{"compound": "3C-carborundum", "system": "(001)-plane biaxial strain: +1%", "measured": "unstrained SiC (β (3C), F-43m): thermal conductivity = 490 W/(m K) (single crystal, 300 K); unstrained SiC (β, F-43m): thermal conductivity = 4.9 W/(cm K)", "method": "PET-MAD-S 1.6 (machine-learned potential)", "mean lattice thermal conductivity at 300 K [W/(m K)]": 446.5, "lattice thermal conductivity across the c axis at 300 K [W/(m K)]": 452.2, "lattice thermal conductivity along the c axis at 300 K [W/(m K)]": 435.1, "mean lattice thermal conductivity at 300 K with a single isotope of each element [W/(m K)]": 503.8}